Simulation summary

Compound; Space group; measured; Method; Result
BN; Fmm2, orthorhombic; BN (phase not stated): band gap = 6.4 eV (300 K, indirect); r2SCAN+rVV10; calculated energy gap 3.89 eV
Cr6O11; P-1, triclinic; -; r2SCAN+U; "largest local moment 2.17 μ_B; volume magnetization μ0M 1.00 T; modulus of the electron spin polarization P(EF) 100 %; min(E_non-FM) − EFM 21 meV per magnetic atom"